Relaxed structures from a DFT study of interstitial C near the interface of amorphous Al2O3 on amorphous InGaZn4O7

They can include metastable forms and reference structures, such as a clean host or a free molecule. Learned potentials proposed many of the starting structures, and made any amorphous part.

A periodic cell (Al52CGa11In11O155Zn44, charge +4), relaxed in r2SCAN:
274
Lattice="11 0 0 0 11 0 0 0 25.5228" pbc="T T T"
O 5.759 4.064 0.026
Zn 3.729 4.228 0.051
O 8.455 7.659 0.135
Al 3.77 1.453 0.233
Al 10.563 4.372 0.204
Ga 6.836 0.525 0.404
In 7.386 5.757 0.424
Zn 5.242 8.773 0.483
O 7.107 9.748 0.621
O 2.583 0.265 0.804
Zn 10.22 7.313 0.818
O 3.353 8.693 0.809
O 3.166 5.695 1.195
Zn 8.781 2.236 1.386
O 6.051 7.154 1.487
O 4.168 2.414 1.677
Zn 1.328 5.733 1.706
O 10.482 1.426 1.761
O 7.977 4.022 1.858
O 10.88 4.35 2
O 7.067 1.307 2.061
In 6.082 3.223 2.099
In 7.755 8.383 2.147
O 0.698 7.497 2.182
Zn 4.468 6.473 2.395
O 8.989 6.659 2.516
Zn 2.311 8.549 2.511
Ga 2.723 0.439 2.704
Zn 10.652 10.819 2.769
Zn 0.298 2.737 3.07
O 9.439 9.358 3.056
O 4.947 4.783 3.236
O 1.462 10.192 3.195
O 2.036 2.035 3.5
In 8.999 4.819 3.525
Zn 6.199 0.43 3.605
O 4.258 10.922 3.562
In 3.737 3.114 3.718
O 3.691 7.711 3.704
Zn 10.425 7.685 3.69
O 6.856 9.463 3.677
O 5.588 2.325 4.159
Zn 5.243 8.687 4.437
Ga 8.578 10.13 4.608
O 10.264 3.421 4.68
Zn 5.954 5.454 4.71
O 10.245 0.189 4.807
O 7.471 4.357 4.87
O 0.711 8.167 5.111
O 1.846 5.262 5.175
O 9.5 6.321 5.208
Zn 2.506 7.414 5.204
Zn 0.928 10.194 5.234
O 7.496 0.508 5.274
Zn 4.238 0.301 5.503
O 6.274 7.082 5.585
O 3.606 4.005 5.778
In 6.712 2.701 5.933
C 2.399 4.34 5.88
Zn 9.646 1.558 6
O 8.801 8.888 5.952
O 2.424 0.136 6.107
In 10.773 4.884 6.054
Ga 8.019 7.204 6.072
O 5.058 9.596 6.103
O 1.595 3.681 6.704
O 5.315 1.301 6.854
O 3.206 7.755 6.936
In 10.556 8.057 6.925
Zn 6.581 10.668 6.852
Zn 1.683 1.448 7.181
O 8.362 2.335 7.206
Zn 5.221 8.134 7.4
O 0.721 9.61 7.502
Zn 2.741 9.609 7.492
O 10.864 1.579 7.649
O 0.345 6.179 7.587
O 6.276 3.992 7.699
O 8.645 7.122 7.858
Zn 4.774 4.901 8.163
Zn 2.216 6.793 8.255
O 6.58 9.53 8.411
Zn 4.334 1.173 8.508
Zn 9.757 2.858 8.646
O 5.566 6.647 8.601
Ga 1.944 3.773 8.749
Zn 0.021 10.916 8.729
O 2.604 2.085 8.847
Zn 7.039 2.536 8.768
O 3.064 5.13 8.755
Zn 7.318 5.755 8.83
O 3.804 10.331 8.942
Zn 10.166 5.746 9.205
O 8.684 4.496 9.291
In 8.161 8.665 9.444
O 0.338 3.989 9.516
O 9.479 10.241 9.689
O 5.743 1.49 9.859
O 2.264 7.747 9.859
O 8.549 2.117 10.102
Zn 5.588 10.232 10.099
O 1.149 10.995 10.319
O 10.375 7.234 10.361
O 7.452 7.062 10.532
Zn 5.415 7.155 10.486
In 2.811 9.591 10.735
Ga 8.523 0.447 10.837
In 2.165 1.662 11.048
Ga 1.041 7.301 11.13
Ga 8.374 3.723 11.153
O 7.215 10.241 11.212
O 3.664 3.195 11.34
O 6.548 3.969 11.302
O 4.725 8.796 11.251
Ga 5.388 2.506 11.362
Zn 0.389 4.399 11.516
Zn 10.737 10.028 11.481
O 3.589 0.308 11.766
O 9.573 4.975 11.819
Zn 8.928 7.01 11.843
Zn 3.434 4.964 12.045
O 1.621 5.806 12.123
O 4.924 6.139 12.117
O 1.18 8.869 12.081
O 9.7 0.474 12.224
O 0.731 2.649 12.187
O 9.386 8.742 12.667
Zn 6.502 5.32 12.834
O 8.438 2.711 12.893
Zn 7.718 9.649 13.038
O 5.654 1.653 13.085
Zn 4.74 7.896 13.061
Ga 10.162 2.021 13.171
Al 4.161 0.533 13.396
O 8.017 6.278 13.638
Zn 10.988 8.669 13.743
Zn 9.659 5.305 13.815
O 2.971 7.568 13.883
Ga 7.12 2.428 14.136
O 2.782 4.493 14.103
Al 1.92 6.142 14.076
O 6.375 8.385 14.124
O 3.197 1.687 14.204
Zn 1.567 2.691 14.172
Zn 4.367 3.22 14.208
O 0.146 6.749 14.208
O 4.24 10.004 14.345
O 0.189 1.262 14.435
O 10.553 3.76 14.379
O 6.199 4.082 14.368
O 7.191 10.734 14.591
O 1.246 9.669 14.87
Al 7.594 7.365 15.008
Al 2.855 8.945 14.966
Al 5.803 9.812 15.281
Al 0.36 0.028 15.593
O 7.829 1.936 15.776
O 1.713 5.965 15.918
O 9.108 7.819 15.862
Al 8.135 0.221 15.987
O 4.33 5.731 15.997
Al 0.086 6.77 16.038
O 9.703 10.43 15.96
Al 10.77 3.814 16.114
Al 2.939 4.508 16.149
Al 5.905 4.828 16.088
O 1.522 3.272 16.225
O 4.586 3.283 16.19
O 6.807 6.427 16.244
O 5.332 0.195 16.573
O 10.075 5.431 16.578
O 3.2 8.387 16.593
O 6.462 8.961 16.709
O 7.396 4.197 17.014
Al 9.744 8.995 17.003
O 0.887 0.572 17.099
Al 4.862 1.823 17.143
O 0.343 8.214 17.084
O 9.863 2.91 17.262
Al 3.585 6.544 17.438
Al 1.625 2.028 17.532
Al 7.978 2.563 17.544
Al 8.557 5.401 17.566
O 7.746 0.099 17.744
Al 6.448 7.507 17.816
Al 1.933 8.645 17.849
O 3.298 1.59 17.948
O 3.056 4.79 17.919
Al 6.108 10.292 17.994
O 6.187 2.384 18.226
O 5.08 6.551 18.448
O 7.824 6.671 18.576
O 2.487 7.215 18.65
O 9.476 9.488 18.687
O 2.304 10.056 18.798
O 1.1 2.991 18.918
O 8.817 1.943 19.14
Al 10.207 3.133 19.112
O 9.194 4.641 19.13
O 5.939 8.856 19.077
Al 3.377 0.377 19.223
O 5.132 0.182 19.338
Al 8.942 0.179 19.252
Al 2.485 4.208 19.444
Al 5.782 3.179 19.727
O 0.763 8.424 20.034
O 3.964 3.214 20.095
O 6.474 4.776 20.109
O 1.161 5.33 20.09
Al 5.187 5.991 20.121
Al 10.049 8.596 20.084
Al 8.215 5.727 20.161
O 10.779 0.235 20.29
Al 2.036 6.99 20.342
Al 1.307 10.118 20.376
O 9.35 7.109 20.504
Al 4.979 8.742 20.573
O 7.79 10.801 20.601
O 3.557 5.697 20.706
O 2.519 0.451 20.767
Al 6.137 0.387 20.873
O 10.548 3.078 20.968
O 3.256 8.451 20.99
O 5.932 2.122 21.143
O 5.756 7.257 21.235
Al 0.581 4.418 21.442
Al 10.775 1.453 21.616
O 9.685 9.269 21.721
O 5.288 10.053 21.706
Al 4.275 2.687 21.809
O 8.364 5.675 22.031
O 2.161 3.788 22.098
O 1.762 6.741 22.199
Al 9.058 7.401 22.231
O 1.266 9.786 22.294
Al 8.449 10.461 22.283
Al 2.457 0.316 22.543
O 9.294 1.124 22.511
Al 3.235 5.432 22.515
Al 2.666 8.349 22.712
O 4.023 1.215 22.753
O 4.673 4.165 22.778
O 1.114 1.505 22.891
O 7.622 8.158 22.908
O 6.892 0.354 23.042
O 10.793 4.894 22.963
Al 5.911 7.439 23.049
O 7.576 3.432 23.221
Al 8.995 4.608 23.214
O 4.07 7.068 23.296
O 10.404 7.566 23.43
Al 10.749 9.378 23.415
Al 5.117 10.681 23.432
Al 7.95 1.733 23.462
O 3.302 10.033 23.7
Al 1.658 3.159 23.751
Al 6.103 4.328 23.776
Al 0.779 6.415 23.752
O 6.459 6.024 24.022
O 9.071 9.978 23.991
O 2.338 5.152 24.133
O 5.798 8.978 24.163
O 1.793 8.029 24.355
Al 7.76 8.927 24.552
O 2.987 2.635 24.785
O 0.58 10.243 24.887
O 0.296 2.978 24.958
O 9.004 4.736 24.99
O 5.166 0.557 25.144
Zn 3.213 6.881 25.125
O 8.152 1.57 25.19
Al 2.267 9.67 25.205
Zn 0.24 1.061 25.383
O 0.307 5.954 25.47

A periodic cell (Al52CGa11In11O155Zn44, charge +4), relaxed in r2SCAN:
274
Lattice="11 0 0 0 11 0 0 0 25.5228" pbc="T T T"
Zn 10.348 7.868 0.014
O 2.16 0.32 0.054
Zn 0.518 1.336 0.053
O 5.538 4.005 0.092
O 8.412 7.663 0.137
Al 10.649 4.595 0.338
Zn 5.078 8.598 0.379
Ga 6.633 0.507 0.455
In 7.381 5.724 0.475
Zn 2.18 6.993 0.456
O 6.974 9.731 0.626
O 3.231 8.853 0.805
Zn 8.579 2.431 1.329
O 2.994 5.544 1.45
O 5.991 7.1 1.488
O 10.353 1.624 1.742
O 3.933 1.938 1.661
O 7.685 4.093 2.003
O 6.761 1.435 2.102
In 5.617 3.254 2.099
In 7.749 8.367 2.083
O 10.788 4.504 2.155
O 1.091 7.554 2.165
Zn 4.419 6.425 2.424
Zn 1.367 5.651 2.618
Zn 2.491 8.912 2.643
Zn 10.686 10.941 2.574
O 8.911 6.759 2.787
Ga 2.981 0.965 2.925
O 9.479 9.496 2.886
O 1.607 10.664 2.973
Zn 0.256 2.783 3.095
Zn 10.537 7.817 3.247
Zn 6.154 0.222 3.454
O 4.781 4.732 3.467
In 8.962 4.858 3.627
O 4.274 10.848 3.639
O 2.023 2.356 3.736
O 3.798 7.787 3.71
O 6.929 9.41 3.685
O 1.903 5.46 4.545
Zn 5.251 8.778 4.474
Ga 8.648 10.165 4.501
O 10.245 0.258 4.748
In 3.22 3.752 4.711
Zn 5.967 5.556 4.711
O 10.27 3.432 4.756
O 0.899 8.438 4.788
O 4.795 2.368 4.866
O 7.377 4.318 4.945
Zn 1.069 10.451 4.939
O 7.412 0.534 5.099
Zn 2.57 7.3 5.175
O 9.65 6.252 5.358
Zn 4.272 0.55 5.54
In 6.769 2.509 5.708
O 6.371 7.134 5.655
Zn 9.788 1.746 5.916
In 0.319 4.896 5.893
O 8.827 8.916 5.867
O 2.433 0.18 6.144
Ga 8.138 7.165 6.094
O 5.039 9.762 6.125
In 10.679 8.063 6.407
O 1.927 3.643 6.661
O 4.577 4.838 6.725
Zn 6.667 10.674 6.8
O 3.318 7.718 6.924
Zn 1.718 1.674 7.073
O 8.338 2.385 7.141
O 5.701 1.394 7.248
Zn 5.455 8.222 7.332
Zn 2.937 9.62 7.33
O 0.468 6.335 7.457
O 10.879 1.538 7.59
C 5.12 4.471 7.697
O 0.8 9.351 7.652
O 8.664 7.148 7.9
O 6.705 9.575 8.371
O 5.797 3.977 8.499
Zn 3.539 6.697 8.541
Zn 4.307 1.144 8.621
Zn 7.135 1.919 8.646
Zn 9.793 2.899 8.566
Ga 2.058 3.891 8.565
O 5.58 6.76 8.646
Zn 0.175 10.937 8.66
Zn 0.972 7.826 8.778
O 2.65 2.134 8.876
O 3.878 10.267 8.916
Zn 10.175 5.724 8.973
Zn 7.364 5.92 8.975
O 8.645 4.526 9.232
O 0.381 4.037 9.321
O 3.278 4.985 9.293
In 8.307 8.75 9.392
O 9.653 10.265 9.673
O 2.507 7.673 9.927
O 5.788 1.342 9.975
O 8.626 2.074 10.031
Zn 5.712 10.259 10.139
O 10.753 7.149 10.211
O 1.261 10.97 10.287
O 7.615 7.163 10.54
Zn 5.623 7.279 10.564
In 2.933 9.632 10.759
Ga 8.688 0.439 10.862
In 2.235 1.702 11.033
Ga 8.412 3.709 11.079
O 7.405 10.174 11.158
O 6.606 3.937 11.319
Zn 0.45 4.379 11.347
Zn 3.59 5.011 11.315
Ga 1.283 7.196 11.313
O 4.844 8.868 11.299
Ga 5.498 2.444 11.424
Zn 10.883 10.026 11.491
O 3.789 3.113 11.573
O 9.644 4.978 11.739
O 3.613 0.321 11.804
Zn 9.038 6.944 11.852
O 4.987 6.141 12.024
O 0.752 2.661 12.114
O 1.795 5.651 12.113
O 1.312 8.839 12.073
O 9.822 0.436 12.26
O 9.52 8.674 12.585
O 8.488 2.66 12.812
Zn 6.513 5.281 12.832
Zn 7.825 9.572 13.015
O 5.754 1.558 13.105
Zn 4.785 7.835 13.083
Ga 10.236 2.038 13.174
Al 4.228 0.499 13.428
O 8.076 6.22 13.598
Zn 9.723 5.245 13.783
Zn 0.044 8.585 13.765
O 3.019 7.504 13.865
Ga 7.178 2.414 14.103
Zn 4.364 3.24 14.101
Al 2.052 6.021 14.105
O 6.444 8.312 14.075
Zn 1.659 2.629 14.203
O 2.757 4.37 14.25
O 0.246 6.643 14.176
O 3.289 1.619 14.292
O 6.222 4.043 14.335
O 4.297 9.923 14.304
O 0.3 1.214 14.38
O 10.519 3.669 14.379
O 7.268 10.636 14.556
O 1.288 9.617 14.842
Al 2.899 8.897 14.945
Al 7.639 7.292 14.984
Al 5.861 9.749 15.242
Al 0.405 10.99 15.562
O 7.863 1.887 15.729
O 9.16 7.783 15.792
Al 8.178 0.178 15.948
O 9.746 10.388 15.91
O 4.353 5.68 15.986
O 1.801 5.982 15.971
Al 0.152 6.706 16.035
Al 10.762 3.735 16.116
Al 5.91 4.76 16.076
O 4.613 3.237 16.163
Al 2.982 4.405 16.167
O 6.848 6.354 16.209
O 1.5 3.228 16.259
O 5.366 0.137 16.514
O 10.097 5.377 16.544
O 3.231 8.388 16.582
O 6.493 8.894 16.67
O 7.4 4.124 16.991
Al 9.767 8.955 16.965
O 0.882 0.525 17.085
Al 4.847 1.756 17.093
O 0.364 8.18 17.058
O 9.855 2.83 17.255
Al 3.539 6.486 17.402
Al 7.961 2.489 17.534
Al 8.563 5.332 17.539
Al 1.609 1.983 17.552
O 7.769 0.059 17.698
Al 6.452 7.449 17.786
Al 1.952 8.64 17.815
O 3.287 1.517 17.909
O 3.076 4.726 17.927
Al 6.122 10.242 17.948
O 6.168 2.302 18.199
O 5.059 6.527 18.404
O 7.814 6.594 18.548
O 2.453 7.195 18.621
O 9.473 9.428 18.654
O 2.234 10.028 18.821
O 1.092 2.936 18.941
O 5.972 8.814 19.035
O 8.771 1.908 19.131
Al 10.192 3.062 19.111
O 9.197 4.579 19.097
Al 8.955 0.146 19.241
Al 3.336 0.339 19.227
O 5.094 0.114 19.285
Al 2.503 4.187 19.478
Al 5.75 3.085 19.708
O 3.942 3.098 20.075
O 6.462 4.681 20.055
O 1.126 5.307 20.056
Al 8.193 5.624 20.139
Al 5.189 5.914 20.052
O 0.726 8.411 20.124
Al 10.002 8.507 20.052
O 10.677 0.248 20.251
Al 2.009 6.972 20.315
Al 1.195 10.143 20.386
O 9.332 7.005 20.477
Al 5.013 8.651 20.527
O 3.561 5.58 20.618
O 7.753 10.778 20.553
Al 6.095 0.324 20.801
O 2.453 0.438 20.771
O 10.507 3.026 20.964
O 3.29 8.357 20.974
O 5.889 2.037 21.139
O 5.833 7.165 21.145
Al 0.551 4.368 21.396
O 5.294 9.983 21.646
Al 10.729 1.417 21.662
O 9.549 9.191 21.664
Al 4.226 2.602 21.802
O 2.162 3.755 22.02
O 8.373 5.551 22.026
O 1.808 6.665 22.132
Al 9.013 7.296 22.192
Al 8.367 10.445 22.231
O 0.969 10.061 22.331
O 9.231 1.082 22.533
Al 3.268 5.343 22.46
Al 2.343 0.311 22.557
Al 2.95 8.079 22.745
O 3.943 1.144 22.785
O 4.672 4.065 22.759
O 7.598 7.983 22.947
O 6.83 0.287 23.046
O 1.044 1.595 22.968
O 10.796 4.822 22.961
Al 5.94 7.242 23.002
O 4.189 6.833 23.135
O 7.553 3.362 23.35
Al 8.979 4.549 23.295
O 10.407 7.505 23.346
Al 10.606 9.357 23.305
Al 5.047 10.58 23.364
Al 7.89 1.643 23.523
O 3.243 9.851 23.507
Al 1.622 3.277 23.74
Al 0.843 6.348 23.654
Al 6.029 4.21 23.854
O 8.943 9.917 23.925
O 2.259 5.1 24.061
O 6.501 5.876 24.072
O 5.738 8.858 24.111
O 1.941 7.852 24.264
Al 7.62 8.895 24.521
O 3.006 2.76 24.732
Al 2.119 9.566 25.022
O 5.027 0.424 25.084
O 0.385 3.193 25.099
O 9.044 4.714 25.099
O 0.281 9.563 25.055
O 7.987 1.509 25.27
O 0.32 6.159 25.446
Al 3.591 1.363 25.515
Zn 3.534 4.451 25.465

A periodic cell (Al52CGa11In11O155Zn44, charge +2), relaxed in r2SCAN:
274
Lattice="11 0 0 0 11 0 0 0 25.5228" pbc="T T T"
O 2.149 0.286 0.027
Al 3.586 1.323 0.018
Zn 3.539 4.337 0.047
Zn 0.53 1.326 0.139
O 5.474 3.872 0.161
Zn 2.382 6.827 0.192
O 8.515 7.719 0.199
Al 10.66 4.591 0.331
Zn 10.512 7.875 0.447
Zn 5.069 8.61 0.387
Ga 6.627 0.502 0.468
In 7.484 5.791 0.577
O 6.973 9.727 0.628
O 3.18 8.768 0.771
Zn 8.586 2.384 1.338
O 2.98 5.565 1.463
O 5.975 7.152 1.477
O 3.923 1.858 1.678
O 10.379 1.601 1.792
O 7.694 4.042 1.937
O 6.805 1.391 2.105
O 10.804 4.483 2.144
In 7.718 8.41 2.132
O 0.769 7.617 2.169
In 5.625 3.199 2.272
Zn 4.43 6.467 2.443
Zn 1.323 5.754 2.559
Zn 2.302 8.848 2.554
O 8.786 6.687 2.691
Zn 10.665 10.924 2.684
Ga 3.014 0.947 3.007
O 9.449 9.464 2.973
O 1.614 10.654 3.008
Zn 0.325 2.773 3.139
Zn 6.181 0.302 3.544
O 4.816 4.845 3.462
In 9.003 4.804 3.538
Zn 10.389 7.724 3.567
O 3.666 7.833 3.648
O 6.875 9.419 3.744
O 4.301 10.802 3.72
O 2.095 2.373 3.803
O 4.983 2.361 4.404
Zn 5.079 8.907 4.391
O 1.91 5.451 4.465
Ga 8.637 10.168 4.574
In 3.35 3.802 4.731
O 10.263 0.254 4.775
O 10.302 3.392 4.762
O 7.476 4.299 4.792
Zn 6.013 5.51 4.82
O 0.841 8.416 4.943
Zn 1.081 10.397 4.999
Zn 2.514 7.284 5.145
O 7.433 0.535 5.171
O 9.77 6.312 5.196
Zn 4.295 0.582 5.565
In 6.76 2.573 5.726
O 6.499 7.079 5.749
In 0.359 4.889 5.82
O 8.915 8.901 5.887
Zn 9.78 1.73 5.958
O 2.462 0.162 6.145
Ga 8.272 7.13 6.053
O 4.971 9.61 6.192
O 4.637 4.731 6.486
O 1.933 3.622 6.639
In 10.72 8.123 6.715
O 3.251 7.491 6.937
Zn 6.622 10.717 6.858
O 5.422 1.265 7.029
C 5.589 3.957 7.006
Zn 1.725 1.658 7.054
O 8.332 2.336 7.196
Zn 5.697 8.201 7.312
Zn 3.136 9.571 7.319
O 0.501 6.231 7.451
O 10.905 1.436 7.606
O 1.065 9.22 7.819
O 8.856 7.155 7.861
Zn 4.126 5.988 7.974
O 5.775 4.017 8.248
Zn 1.875 7.305 8.375
O 6.821 9.576 8.368
Ga 2.008 3.889 8.537
Zn 4.298 1.195 8.609
Zn 9.842 2.816 8.592
Zn 7.089 2.396 8.718
O 5.697 6.824 8.659
Zn 0.296 10.813 8.67
O 2.639 2.167 8.889
Zn 7.298 5.813 9.027
Zn 10.181 5.76 8.983
O 3.952 10.296 8.954
O 8.636 4.515 9.232
O 0.336 3.993 9.332
O 2.987 5.195 9.272
In 8.404 8.688 9.412
O 9.686 10.268 9.669
O 5.805 1.47 9.895
O 8.643 2.117 10.065
O 2.566 7.704 10.054
Zn 5.732 10.289 10.078
O 1.282 0.031 10.334
O 10.559 7.153 10.288
O 7.582 7.156 10.539
Zn 5.565 7.372 10.537
Ga 8.679 0.448 10.802
In 2.926 9.656 10.756
In 2.239 1.767 11.033
Ga 8.427 3.722 11.106
O 7.382 10.22 11.141
Zn 3.494 5.163 11.231
Ga 1.166 7.293 11.18
O 6.612 3.98 11.285
Zn 0.451 4.428 11.342
O 4.863 8.948 11.35
Ga 5.46 2.514 11.381
O 3.77 3.235 11.547
Zn 10.885 10.095 11.502
O 3.635 0.386 11.771
O 9.637 4.962 11.777
Zn 9.073 6.971 11.805
O 4.959 6.179 11.991
O 0.751 2.707 12.143
O 1.716 5.761 12.103
O 1.246 8.877 12.101
O 9.788 0.484 12.234
O 9.451 8.704 12.636
Zn 6.495 5.333 12.785
O 8.464 2.7 12.853
Zn 7.766 9.602 12.995
O 5.727 1.62 13.079
Zn 4.748 7.86 13.062
Ga 10.21 2.066 13.163
Al 4.213 0.546 13.404
O 8.047 6.245 13.598
Zn 0.021 8.608 13.74
Zn 9.698 5.281 13.781
O 3.005 7.542 13.888
Zn 4.326 3.305 14.033
Ga 7.139 2.451 14.106
Al 2.008 6.072 14.056
O 6.392 8.332 14.095
O 3.259 1.675 14.246
Zn 1.621 2.676 14.172
O 2.724 4.425 14.241
O 0.213 6.678 14.217
O 6.19 4.09 14.315
O 4.256 9.983 14.315
O 0.258 1.248 14.39
O 10.509 3.712 14.388
O 7.221 10.655 14.564
O 1.255 9.642 14.859
Al 7.606 7.314 14.974
Al 2.871 8.937 14.95
Al 5.814 9.766 15.247
Al 0.372 0.016 15.559
O 7.815 1.902 15.741
O 9.091 7.817 15.829
O 9.716 10.422 15.93
Al 8.136 0.193 15.952
O 4.343 5.704 16
O 1.804 6.013 15.984
O 4.591 3.254 16.139
Al 10.75 3.766 16.116
Al 2.965 4.436 16.148
Al 5.892 4.781 16.055
Al 0.159 6.722 16.054
O 6.832 6.374 16.22
O 1.488 3.252 16.255
O 5.335 0.163 16.532
O 10.09 5.407 16.571
O 3.205 8.424 16.592
O 6.407 8.909 16.689
O 7.382 4.146 16.977
Al 9.739 8.978 16.969
O 0.876 0.543 17.078
Al 4.827 1.785 17.087
O 0.336 8.201 17.07
O 9.842 2.852 17.245
Al 3.509 6.501 17.402
Al 1.603 2.001 17.538
Al 7.946 2.519 17.527
Al 8.533 5.365 17.529
O 7.739 0.046 17.706
Al 6.421 7.465 17.792
Al 1.927 8.659 17.82
O 3.275 1.532 17.923
O 3.066 4.73 17.927
Al 6.084 10.255 17.964
O 6.149 2.324 18.198
O 5.021 6.561 18.429
O 7.775 6.601 18.563
O 2.414 7.202 18.62
O 9.461 9.435 18.666
O 2.202 10.04 18.838
O 1.081 2.941 18.934
O 8.764 1.91 19.112
Al 10.18 3.074 19.103
O 9.164 4.579 19.086
O 5.976 8.827 19.066
Al 8.929 0.148 19.239
Al 3.312 0.348 19.245
O 5.071 0.127 19.314
Al 2.494 4.185 19.476
Al 5.725 3.089 19.713
O 3.92 3.093 20.102
O 6.437 4.684 20.051
O 1.118 5.296 20.057
Al 8.169 5.619 20.141
Al 5.176 5.925 20.069
Al 9.979 8.503 20.064
O 0.707 8.408 20.153
O 10.658 0.248 20.269
Al 1.995 6.962 20.32
Al 1.166 10.14 20.415
O 9.32 6.99 20.472
O 3.554 5.573 20.635
Al 5.019 8.642 20.55
O 7.739 10.8 20.557
Al 6.083 0.331 20.837
O 2.43 0.421 20.794
O 10.506 3.033 20.952
O 3.286 8.34 20.968
O 5.887 2.053 21.146
O 5.828 7.157 21.185
Al 0.547 4.37 21.41
Al 10.718 1.427 21.667
O 9.498 9.179 21.659
O 5.284 9.975 21.66
Al 4.24 2.611 21.836
O 8.345 5.539 22.021
O 2.152 3.772 22.059
O 1.803 6.632 22.135
Al 8.997 7.29 22.19
Al 8.378 10.474 22.232
O 0.935 10.052 22.376
O 9.213 1.117 22.529
Al 3.262 5.336 22.496
Al 2.327 0.307 22.581
Al 2.938 8.079 22.728
O 3.938 1.14 22.786
O 4.676 4.067 22.808
O 6.814 0.308 23.018
O 1.036 1.603 22.953
O 10.777 4.813 22.967
O 7.605 7.918 23.022
Al 5.939 7.221 23.067
O 4.174 6.84 23.166
Al 8.944 4.564 23.316
O 10.391 7.484 23.3
O 7.526 3.374 23.401
Al 10.585 9.303 23.381
Al 5.047 10.558 23.379
Al 7.872 1.655 23.533
O 3.24 9.839 23.501
Al 0.774 6.36 23.642
Al 1.607 3.26 23.761
O 8.933 9.935 23.914
Al 5.999 4.195 23.977
O 2.28 5.108 24.113
O 5.742 8.86 24.119
O 6.468 5.865 24.195
O 1.895 7.869 24.205
Al 7.671 8.873 24.564
O 2.968 2.711 24.754
Al 2.089 9.542 25.015
O 5.022 0.396 25.087
O 0.369 3.167 25.107
O 9.063 4.748 25.098
O 0.262 9.526 25.113
O 8.001 1.471 25.266
O 0.358 6.146 25.447
